{"formula": "Hf5Ge3", "sg": "P63/mcm", "case": "(10-11) surface, ending in half a plane of Hf over Ge", "xc": "r2SCAN", "tensile surface stress averaged over directions [N/m]": 2.7}
{"formula": "CeAg2Ge2", "sg": "I4/mmm, no. 139", "case": "(101) facet, top layer half a layer of Ce, then Ag", "xc": "r2SCAN", "tensile surface stress averaged over directions [N/m]": 0.3}
{"formula": "GdH2", "sg": "Fm-3m", "case": "(110) surface, ending in GdH2 over GdH2", "xc": "r2SCAN", "tensile surface stress averaged over directions [N/m]": 0.4}
{"formula": "ilmenite CdSnO3", "sg": "R-3, no. 148", "case": "(0001) facet, top layer Cd, then 3 O", "xc": "r2SCAN", "tensile surface stress averaged over directions [N/m]": -1.2}
{"formula": "hexagonal PtPb", "case": "(10-11) facet, top layer half a layer of Pt, then Pb", "xc": "r2SCAN", "tensile surface stress averaged over directions [N/m]": 0.2}
{"formula": "RuSi", "sg": "Immm, no. 71", "case": "(011) facet, top layer Si, then Ru", "xc": "r2SCAN", "tensile surface stress averaged over directions [N/m]": 3.3}
{"formula": "LaInO", "sg": "P4/nmm", "case": "(100) surface, ending in LaInO over LaInO", "xc": "r2SCAN", "tensile surface stress averaged over directions [N/m]": -1.0}
{"formula": "Ga2S3", "sg": "Imm2, no. 44", "case": "(100) facet, top layer Ga2S3, then Ga2S3", "xc": "r2SCAN", "tensile surface stress averaged over directions [N/m]": 0.2}
{"formula": "B2 RhAl", "case": "(111) facet, top layer half a layer of Rh, then Al", "xc": "r2SCAN", "tensile surface stress averaged over directions [N/m]": 2.3}
{"formula": "PbLa3I3", "sg": "I4132, no. 214", "case": "(110) facet, top layer half a layer of La2I4, then PbLa3I3", "xc": "r²SCAN+rVV10", "tensile surface stress averaged over directions [N/m]": 0.1}
{"formula": "Zr5NiSb3", "sg": "P63/mcm", "case": "(11-20) surface, ending in Zr over 2 Sb", "xc": "r2SCAN", "tensile surface stress averaged over directions [N/m]": 1.0}
{"formula": "Ti2Sn", "sg": "P63/mmc, no. 194", "case": "(10-10) facet, top layer TiSn, then 2 Ti", "xc": "r2SCAN", "tensile surface stress averaged over directions [N/m]": 2.7}
{"formula": "A15 Nb3Al", "sg": "Pm-3n, no. 223", "case": "(110) facet, top layer half a layer of Nb, then Nb and Al", "xc": "r2SCAN", "tensile surface stress averaged over directions [N/m]": 1.3}
{"formula": "ordered AgTe0.5Se0.5S", "sg": "Cc, no. 9", "case": "(010) facet, top layer S, then Ag", "xc": "r²SCAN+rVV10", "tensile surface stress averaged over directions [N/m]": -0.1}
{"formula": "V10Si6C", "sg": "P-31m, no. 162", "case": "(10-10) facet, top layer 2 Si, then 2 V", "xc": "r2SCAN", "tensile surface stress averaged over directions [N/m]": 4.2}
{"formula": "LaCo2B2", "sg": "I4/mmm, no. 139", "case": "(001) facet, top layer half a layer of La, then B", "xc": "r2SCAN", "tensile surface stress averaged over directions [N/m]": 1.7}